Crystal & Space group & Case & Functional & Remark & Defect formation energy [eV] \\
\hline
Ge₂Si & No. 4 & V_{Si}× (site 1 of 2), Si-rich limit, 24-atom supercell & mBEEF & doubtful: it includes the strain energy of another functional's geometry & 2.51 \\
Pd4Ga3Ge & R3 & neutral Pd vacancy (next to 5 Ga, 2 Ge and 6 Pd), 32-atom cell, from the pure elements & r2SCAN & - & 1.47 \\
Sr₂Pt₃NiAl₄ & No. 115 & V_{Al}× (site 2 of 3), 30-atom simulation cell, with respect to the elemental phases & HSE06 & doubtful: it includes the strain energy of another functional's geometry & 2.12 \\
Mg4Au2Sn & R-3m & neutral Sn vacancy, 28-atom cell, from the pure elements & HSE06 & doubtful: it includes the strain energy of another functional's geometry & 0.23 \\
ScAu2Al & Fm-3m & neutral Au vacancy, 32-atom cell, from the pure elements & r2SCAN & - & 1.04 \\
MgZn₆Se₇ & No. 160 & V_{Se}× (site 2 of 7), 42-atom simulation cell, with respect to the elemental phases & PBEsol+D3 & doubtful: it includes the strain energy of another functional's geometry & 3.92 \\
Sc6BSe5 & C2/m & neutral Se interstitial, 36-atom cell, from the pure elements & r2SCAN & - & 2.16 \\
AgAsS & No. 62 & As_{S}×, 48-atom simulation cell, with respect to the elemental phases & HSE06 & doubtful: it includes the strain energy of another functional's geometry & 1.47 \\
TiMnPd₁₄ & No. 123 & V_{Pd}× (site 2 of 5), 32-atom simulation cell, with respect to the elemental phases & r2SCAN & - & 1.27 \\
CsIn₃ & No. 22 & V_{Cs}× (16-fold site), In-rich limit, 24-atom supercell & PET-OMAD-S (machine-learned potential) & - & 0.48 \\
In₃Ga₃PSb₅ & No. 25 & P_{Sb}× (site 1 of 3), 24-atom simulation cell, with respect to the elemental phases & PBEsol & - & -0.23 \\
MgYSn₂ & No. 121 & Mgᵢ×, 32-atom simulation cell, with respect to the elemental phases & LDA & doubtful: it includes the strain energy of another functional's geometry & 0.74 \\
FeIrGa & No. 189 & Oᵢ×, 27-atom simulation cell, with respect to the elemental phases & SCAN+rVV10 & doubtful: it includes the strain energy of another functional's geometry & -0.49 \\
EuPO4 & P21/c & neutral O vacancy (site 2 of 4), 24-atom cell, from the pure elements & r2SCAN & - & 4.03 \\
K2ThAu2Te4 & C2/m & neutral Th vacancy, 36-atom cell, from the pure elements & r2SCAN & doubtful: it includes the strain energy of another functional's geometry & 6.61 \\
ordered Mg₀.₅Cd₀.₅S₀.₇₅Te₀.₂₅ & No. 160 & V_{S}× (next to 3 Cd and 1 Mg), 32-atom simulation cell, with respect to the elemental phases & PET-OMat-S (machine-learned potential) & - & 3.17 \\
Ti₃HfCN₃ & No. 221 & N_{C}×, 32-atom simulation cell, with respect to the elemental phases & HSE06 & doubtful: it includes the strain energy of another functional's geometry & -1.31 \\
Mo₂IrRh₅ & No. 38 & Rh_{Ir}×, 32-atom simulation cell, with respect to the elemental phases & HSE06 & doubtful: it includes the strain energy of another functional's geometry & 0.16 \\
Sc₄GeAsTe₂ & No. 10 & V_{Sc}× (next to 2 As, 1 Ge and 3 Te), 32-atom simulation cell, with respect to the elemental phases & HSE06 & doubtful: it includes the strain energy of another functional's geometry & 2.56 \\
Pt2AgSe4 & P2/m & neutral Ag vacancy, 28-atom cell, from the pure elements & PET-OMat-S (machine-learned potential) & - & 0.39 \\
Ti₆PdSn & No. 200 & V_{Sn}×, 32-atom simulation cell, with respect to the elemental phases & optB88-vdW & doubtful: it includes the strain energy of another functional's geometry & 3.27 \\
ordered Mg₀.₇₅Zn₀.₂₅O & No. 215 & Zn_{Mg}×, 32-atom simulation cell, with respect to the elemental phases & PBEsol+D3(BJ) & doubtful: it includes the strain energy of another functional's geometry & 2.42 \\
ScPt2Ag & I4/mmm & neutral Pt vacancy, 32-atom cell, from the pure elements & PBEsol & - & 2.24 \\
Na2NiCrF7 & Imma & neutral F vacancy (next to 1 Cr), 44-atom cell, from the pure elements & HSE06 & not the ground state; doubtful: it includes the strain energy of another functional's geometry & 4.95 \\